## molybdenum monophosphide in P3m1, No. 156, P$_{i}$ (q = 0), 36-atom cell
PBEsol results
largest displacement magnitude among host-lattice atoms: 0.323 angstrom

## titanium molybdenum nitride TiMoN$_2$ in P$\bar{3}$m1, No. 164, H$_{i}$ (q = 0), under +0.5% of biaxial strain in the (0001) plane, 36-atom cell
PBE results
largest displacement magnitude among host-lattice atoms: 0.085 angstrom